[LAK + Boltzmann transport with a constant relaxation time] scandium gold silicide (ScAuSi) (space group P-6m2), r²SCAN geometry (remark: the same calculation in r2SCAN missed its lab check on Hall coefficients for a constant mean free path; a component's sign depends on the scattering that is assumed): low-field ordinary Hall constant at 295 K for a field applied along the a direction (positive if hole-like) = 76.9 ×10⁻¹⁰ m³/C, low-field ordinary RH (295 K, H ∥ c) = 182 ×10⁻¹⁰ m³/C, orientationally averaged weak-field ordinary Hall coefficient at 295 K = 112 ×10⁻¹⁰ m³/C
[r²SCAN + Boltzmann transport with a constant relaxation time] Li3Ga2 (space group R-3m), r2SCAN structure (remark: this method missed its lab check on Hall coefficients for a constant mean free path): low-field ordinary Hall constant at 295 K for a field applied along the a direction (positive if hole-like) = 1.48 ×10⁻¹⁰ m³/C, low-field ordinary RH (295 K, H ∥ c) = 6.08 ×10⁻¹⁰ m³/C, orientationally averaged weak-field ordinary Hall coefficient at 295 K = 3.02 ×10⁻¹⁰ m³/C
[HSE06 + Boltzmann transport with a constant mean free path] B2 ScPt (space group Pm-3m), r2SCAN structure (remark: the same calculation in r2SCAN missed its lab check; the lattice has imaginary phonons at 295 K in one or more functionals): ordinary Hall coefficient for ωcτ ≪ 1 at 295 K (RH < 0 for electrons) = 0.023 ×10⁻¹⁰ m³/C
[HSE06 + Boltzmann transport with a constant mean free path] cadmium molybdenum selenide (CdMo6Se8) (space group R-3), r²SCAN geometry (remark: the same calculation in r2SCAN missed its lab check): low-field ordinary Hall constant at 295 K for a field applied along the a direction (positive if hole-like) = 6.59 ×10⁻¹⁰ m³/C, low-field ordinary RH (295 K, H ∥ c) = 12.1 ×10⁻¹⁰ m³/C, orientationally averaged weak-field ordinary Hall coefficient at 295 K = 8.44 ×10⁻¹⁰ m³/C
[PBEsol + Boltzmann transport with a constant mean free path] maslovite (BiPtTe), r²SCAN geometry (remark: the same calculation in r2SCAN missed its lab check; without dispersion, so weakly bound layers or chains may lie too far apart; the mean Hall coefficient's sign depends on the scattering that is assumed): ordinary Hall coefficient for ωcτ ≪ 1 at 295 K (RH < 0 for electrons) = 0.100 ×10⁻¹⁰ m³/C
[HSE06 + Boltzmann transport with a constant relaxation time] CaAuCd intermetallic (space group Pnma), after r2SCAN structural relaxation, unit cell with b < a < c (remark: the same calculation in r2SCAN missed its lab check on Hall coefficients for a constant mean free path; a component's sign depends on the scattering that is assumed): low-field ordinary Hall constant at 295 K for a field applied along the a direction (positive if hole-like) = 3.54 ×10⁻¹⁰ m³/C, low-field ordinary Hall constant at 295 K for a field applied along the b direction (positive if hole-like) = -1.95 ×10⁻¹⁰ m³/C, low-field ordinary RH (295 K, H ∥ c) = -0.058 ×10⁻¹⁰ m³/C, orientationally averaged weak-field ordinary Hall coefficient at 295 K = 0.510 ×10⁻¹⁰ m³/C
[HSE06 + Boltzmann transport with a constant mean free path] TiNiSi-type LaPtSn (space group Pnma), r2SCAN structure, axes b < a < c (remark: the same calculation in r2SCAN missed its lab check; the mean Hall coefficient's sign depends on the scattering that is assumed; so anisotropic that a polycrystal's value can lie far from the mean): low-field ordinary Hall constant at 295 K for a field applied along the a direction (positive if hole-like) = 5.00 ×10⁻¹⁰ m³/C, low-field ordinary Hall constant at 295 K for a field applied along the b direction (positive if hole-like) = -6.10 ×10⁻¹⁰ m³/C, low-field ordinary RH (295 K, H ∥ c) = 4.45 ×10⁻¹⁰ m³/C, orientationally averaged weak-field ordinary Hall coefficient at 295 K = 1.11 ×10⁻¹⁰ m³/C
[PBEsol + Boltzmann transport with a constant relaxation time] La4Si4I3 (space group C2/m), relaxed using the r2SCAN functional, b the shortest axis and a the longest (remark: the same calculation in r2SCAN missed its lab check on Hall coefficients for a constant mean free path; without dispersion, so weakly bound layers or chains may lie too far apart; may not be converged; so anisotropic that a polycrystal's value can lie far from the mean): orientationally averaged weak-field ordinary Hall coefficient at 295 K = -5.68 ×10⁻¹⁰ m³/C